Simulation summary

PBEsol run on WMo₇ (Im3̄m), -1% uniaxial strain along [001] (remark: doubtful) finished: DOS within ~0.2 eV of EF = 0.553 states/eV per atom